We ran r²SCAN on monoclinic Fr₂C₂O₄·H₂O (C2/c, #15) and found that its shortest H–O distance is 0.98 Å, its shortest C–O distance is 1.25 Å and its shortest Fr–O distance is 3.18 Å.